DFT results

Pt5Cu (Cmmm), neutral Cu vacancy, 36-atom cell, Pt-rich | DFT-PBEsol | defect formation energy: 0.87 eV
Sn₃Sb₄ (#215), neutral antimony-site vacancy (VSb), Sb-rich environment, 28 atoms per supercell | MS0 (remark: doubtful: it includes the strain energy of another functional's geometry) | defect formation energy: 1.04 eV
TaNbAsP (#7), neutral phosphorus-site vacancy (VP) (next to 4 Nb and 2 Ta), pure-element reservoirs, 32-atom supercell | r2SCAN+SOC (remark: doubtful: it includes the strain energy of another functional's geometry) | defect formation energy: 4.70 eV
HfZrSSe₃ (#10), neutral hafnium self-interstitial (Hfᵢ), pure-element reservoirs, 24-atom supercell | SG4 (remark: doubtful: it includes the strain energy of another functional's geometry) | defect formation energy: -1.92 eV
ZrTi₃Au₄ (#99), neutral zirconium-site vacancy (VZr), pure-element reservoirs, 32-atom supercell | BEEF-vdW (remark: doubtful: it includes the strain energy of another functional's geometry) | defect formation energy: 2.34 eV
InGa₅Al₂Sb₈ (#1), neutral aluminum-site vacancy (VAl) (site 1 of 2), pure-element reservoirs, 32-atom supercell | vdW-DF3-opt2 (remark: doubtful: it includes the strain energy of another functional's geometry) | defect formation energy: 1.56 eV
Ta₃PbS₆ (#193), neutral tantalum-site vacancy (VTa) (site 2 of 2), pure-element reservoirs, 40-atom supercell | AM05 (remark: doubtful: it includes the strain energy of another functional's geometry) | defect formation energy: 4.87 eV
ZrSeTe, neutral zirconium-site vacancy (VZr) in a sheet, pure-element reservoirs, 36-atom supercell | DFT (LDA) (remark: doubtful: it includes the strain energy of another functional's geometry) | defect formation energy: 4.68 eV
Al4NP2As (Pmm2), neutral P vacancy (site 1 of 2), 32-atom cell, from the pure elements | DFT-PBEsol | defect formation energy: 3.44 eV
Li₂TlI₃ (#115), neutral iodine self-interstitial (Iᵢ), pure-element reservoirs, 48-atom supercell | DFT-HSE06 (remark: doubtful: it includes the strain energy of another functional's geometry) | defect formation energy: 1.24 eV
Rh₅Ni₂ (#139), neutral rhodium-site vacancy (VRh) (site 2 of 3), Rh-rich environment, 35 atoms per supercell | DFT-PBEsol | defect formation energy: 1.88 eV
Ag₁₂Zn₃Ga (#123), neutral silver-site vacancy (VAg) (site 4 of 5), pure-element reservoirs, 32-atom supercell | DFT-r2SCAN | defect formation energy: 0.64 eV
Sc3Pd2NiSn3 (P-62m), neutral Sn-on-Pd antisite, 27-atom cell, from the pure elements | PET-OMat-S (machine-learned potential) | defect formation energy: 2.05 eV
Zn2SnSe4 (P-42m), neutral Sn vacancy, 28-atom cell, from the pure elements | DFT-HSE06 (remark: doubtful: it includes the strain energy of another functional's geometry) | defect formation energy: 2.64 eV
LiSr3Ru2O9 (P-3), neutral H interstitial, 45-atom cell, from the pure elements | DFT-PBEsol | defect formation energy: -0.78 eV
HfZrCTe (P-3m1), neutral Te-on-Hf antisite, 32-atom cell, from the pure elements | LAK (remark: doubtful: it includes the strain energy of another functional's geometry) | defect formation energy: 6.32 eV
SrPd₂Au₄ (#139), neutral palladium-site vacancy (VPd), pure-element reservoirs, 28-atom supercell | vdW-DF3-opt1 (remark: doubtful: it includes the strain energy of another functional's geometry) | defect formation energy: 1.40 eV
PdNiCuIn2 (P3m1), neutral Pd interstitial, 30-atom cell, from the pure elements | DFT-r2SCAN | defect formation energy: -1.63 eV
ScHfZr₆ (#38), neutral antisite zirconium on the scandium sublattice (ZrSc), pure-element reservoirs, 32-atom supercell | r2SCAN+SOC (remark: doubtful: it includes the strain energy of another functional's geometry) | defect formation energy: 0.11 eV
CsGeBrI2 (P1), neutral Br interstitial, 30-atom cell, from the pure elements | PET-OMat-S (machine-learned potential) | defect formation energy: -0.27 eV
ScAg₈ (#139), neutral silver-site vacancy (VAg) (next to 11 Ag and 1 Sc), Ag-rich environment, 27 atoms per supercell | r2SCAN+SOC (remark: doubtful: it includes the strain energy of another functional's geometry) | defect formation energy: 0.76 eV
TiNb₂ (#139), neutral antisite niobium on the titanium sublattice (NbTi), Nb-rich environment, 27 atoms per supercell | AM05 (remark: doubtful: it includes the strain energy of another functional's geometry) | defect formation energy: -0.04 eV
CaAlAsO (#186), neutral aluminum self-interstitial (Alᵢ), pure-element reservoirs, 32-atom supercell | DFT-PBEsol | defect formation energy: 4.32 eV
Sr4HfCoO8 (Cmmm), neutral O vacancy (next to 1 Co), 28-atom cell, from the pure elements | DFT-PBEsol (remark: doubtful) | defect formation energy: 2.59 eV
MoCuAl₂ (#123), neutral copper-site vacancy (VCu), pure-element reservoirs, 32-atom supercell | PET-OMat-S (machine-learned potential) | defect formation energy: 1.23 eV
YCu₃P₂ (#2), neutral phosphorus-site vacancy (VP) (5-fold site), pure-element reservoirs, 24-atom supercell | PET-OMat-S (machine-learned potential) | defect formation energy: 1.11 eV
ScAlN2 (P2/m), neutral Sc vacancy (site 2 of 3), 32-atom cell, from the pure elements | DFT-r2SCAN | defect formation energy: 9.69 eV
Ba₅Sr₅Mg₂ (#12), neutral barium-site vacancy (VBa) (next to 4 Ba and 8 Sr), pure-element reservoirs, 36-atom supercell | PET-MAD-S 1.6 (machine-learned potential) | defect formation energy: 0.92 eV
Rb4AuBr3 (Cmmm), neutral Br vacancy (site 2 of 2), 32-atom cell, from the pure elements | AM05 (remark: doubtful: it includes the strain energy of another functional's geometry) | defect formation energy: 4.52 eV
SrMg₆Al₂ (#123), neutral antisite strontium on the magnesium sublattice (SrMg) (site 1 of 3), pure-element reservoirs, 72-atom supercell | MS-B86bl (remark: doubtful: it includes the strain energy of another functional's geometry) | defect formation energy: 1.02 eV
MgCu₂O₄ (#74), neutral copper-site vacancy (VCu) (6-fold site), pure-element reservoirs, 28-atom supercell | DFT-r2SCAN (remark: doubtful) | defect formation energy: 4.53 eV
La₈Ir₃PdAu₄ (#166), neutral lanthanum-site vacancy (VLa) (next to 3 Au, 2 Ir and 1 Pd), pure-element reservoirs, 32-atom supercell | DFT-r2SCAN | defect formation energy: 2.95 eV